Calculated properties

HSE06 hybrid DFT run on Na8UO6 in R-3 finished: calculated least direct gap = 1.24 eV
r2SCAN+rVV10 run on tetragonal NbPt5Si2 in P4/mcc finished: density = 15.69 g/cm³, energy above competing phases = 258 meV/atom, cohesive energy = 6.39 eV/atom, states at Fermi level = 0.51 per eV per atom
r2SCAN meta-GGA run on cubic N9Nb2Zr7 in Fm-3m finished: density = 7.46 g/cm³, energy above competing phases = 60 meV/atom, cohesive energy = 7.08 eV/atom, states at Fermi level = 0.37 per eV per atom
DFT (PBEsol) run on tetragonal Ba2Pd8S2Sb9Sc8Zr in I-4m2 finished: formation energy = -1.2 eV per atom
r2SCAN meta-GGA run on (100)-oriented cubic Ge12KPt4 surface in Im-3 finished: work function = 4.4 eV
r2SCAN meta-GGA run on (010)-oriented monoclinic As6Ca6Dy4S3 surface in C2/m finished: surface energy = 0.7 J/m²
r2SCAN+rVV10 run on LiBi4S7 in P-3m1 finished: formation energy = -0.5 eV per atom
r2SCAN+rVV10 run on SrTeO3 in P21/c finished: density = 5.22 g/cm³, energy above competing phases = -4 meV/atom, cohesive energy = 4.75 eV/atom; vs experiment: SrTeO3 (phase not stated): density 4.82 g/cm³
r2SCAN meta-GGA run on ThCo2Sn in Fm-3m finished: volume = 19 Å³ per atom
r2SCAN+U run on trigonal MnO6Rb2Te in P-3m1 finished: mean surface energy of the equilibrium shape = 0.28 J/m², share of the equilibrium shape on its main form of face = 83 %, flatness of the equilibrium shape = 1, elongation of the equilibrium shape = 4.86, formation energy of a 5 nm particle = -1.589 eV per atom
r2SCAN meta-GGA run on rhombohedral As4Ge3Nb6Ni16 in R-3m finished: bulk modulus = 217 GPa
r2SCAN meta-GGA run on Ca3O12Te2Zn3 garnet finished: shear modulus = 62 GPa, Young's modulus = 159 GPa
r2SCAN+U run on monoclinic O9Pb3V2 in P21/m finished: bulk modulus = 58 GPa
r2SCAN meta-GGA run on (111)-oriented monoclinic C2N3Sc8 surface in C2/m finished: surface energy = 1.5 J/m²
r2SCAN+rVV10 run on Ga2Al2SiSb2Te in C2 finished: volume = 27 Å³ per atom
r2SCAN meta-GGA run on rhombohedral B10F2Li5V4 in R-3m finished: formation energy = -1.1 eV per atom